1. gas-phase reaction InI2 → InI + I: a collision-limit estimate on PBE0-D3(BJ) (remark: not checked against measurements) log10 of the upper limit to the high-pressure-limit rate constant (s⁻¹) at 200 °C 3.1, log10 of the upper limit to the high-pressure-limit rate constant (s⁻¹) at 300 °C 5.2, log10 of the upper limit to the high-pressure-limit rate constant (s⁻¹) at 400 °C 6.7
2. the aqueous cleavage of the Ge-O bond of Ge(OH)3-OGe(OH)3 (a cluster model of GeO2) by NH3, 3 further explicit waters, etchant at 1 mol/L, associative path: r2SCAN-D4/SMD//B3LYP-D4 (remark: this method missed its lab check; the change with temperature is unreliable) log10 of the Eyring rate constant per bond (s⁻¹) at 80 °C and 1 M etchant 5.4
3. gaseous Ti(OtBu)2, name: bis(tert-butoxo)titanium: B2GP-PLYP-D3(BJ)//ωB97X-D3(BJ) (remark: not checked against measurements; spin-contaminated) vertical EA 0.37 eV, AEA 0.47 eV, vertical detachment energy (VDE) of the anion 0.49 eV
4. amorphous InGaZnO4, Ga atom (bonded to 4 O; 3.91 Å from the defect) at an O vacancy holding one H (charge -1; as H on metal; the missing O was bonded to 2 Ga and 1 Zn; nearest metals Ga at 1.9 Å, Zn at 2.1 Å, Ga at 2.7 Å, Ga at 3.1 Å and Zn at 3.4 Å): DFT (r2SCAN) (remark: not checked against measurements; a learned potential made the glass; it may ionize in a larger cell; metals trap two of the electrons, and in HSE06 such forms are almost never as stable as charge +1; without the cell's charged background, about 0.2 eV higher per unit of positive charge; with the core hole its sign may differ) ΔEB(Ga 1s, initial state) with respect to the pristine-film Ga average -0.04 eV, initial-state contribution to the Ga 1s binding energy shift, referenced to the same atom with no defect present 0.06 eV